With r²SCAN, we obtain for cubic V6SnP (vanadium tin phosphide) (Pm-3) a lightness (L*) of 81, a CIELAB a* of 2, a color parameter b* of 3 and a CIELAB chroma C* of 4.
With r²SCAN, we obtain for orthorhombic Sr-Ru-Ga compound SrRuGa4 (Pmma) a lightness (L*) of 77, a CIELAB a* of -4, a color parameter b* of 0.00 and a CIELAB chroma C* of 4.
Calculations on La4BCl4 (C2/m) with r2SCAN+rVV10 yield a lightness (L*) of 60, a CIELAB a* of -1, a color parameter b* of 7 and a CIELAB chroma C* of 7.
With r²SCAN, we obtain for orthorhombic Zr3C2 (zirconium carbide) (Fddd) a lightness (L*) of 71, a CIELAB a* of 1, a color parameter b* of 6 and a CIELAB chroma C* of 6.
Calculations on rhombohedral Mg-Cu compound Mg6Cu7 (R-3m) with r²SCAN yield a lightness (L*) of 91, a CIELAB a* of -2, a color parameter b* of 6 and a CIELAB chroma C* of 6.
Calculations on tetragonal YbSe2 (ytterbium selenide) (P4/nmm) with r²SCAN yield a lightness (L*) of 80, a CIELAB a* of -5, a color parameter b* of 25 and a CIELAB chroma C* of 26.
Calculations on tetragonal Ta-Ni-Al compound TaNi6Al (P4/mmm) with r²SCAN yield a lightness (L*) of 83, a CIELAB a* of 4, a color parameter b* of 4 and a CIELAB chroma C* of 6.
With r²SCAN, we obtain for La2RuCuN (P4/mmm) a lightness (L*) of 80, a CIELAB a* of -2, a color parameter b* of 12 and a CIELAB chroma C* of 12.
With r²SCAN, we obtain for Zr6RuIr5 (P2/m) a lightness (L*) of 78, a CIELAB a* of 1, a color parameter b* of 8 and a CIELAB chroma C* of 8.
Calculations on tetragonal Sn2SbTe (I4_1/amd) with r2SCAN+rVV10 yield a lightness (L*) of 89, a CIELAB a* of 0.00, a color parameter b* of -3 and a CIELAB chroma C* of 3.
Calculations on ScRhAgIn (F-43m) with r²SCAN yield a lightness (L*) of 70, a CIELAB a* of 3, a color parameter b* of -7 and a CIELAB chroma C* of 7.
With r²SCAN, we obtain for orthorhombic SrAg2GaGe (strontium silver gallium germanide) (Imm2) a lightness (L*) of 77, a CIELAB a* of 0.00, a color parameter b* of -5 and a CIELAB chroma C* of 5.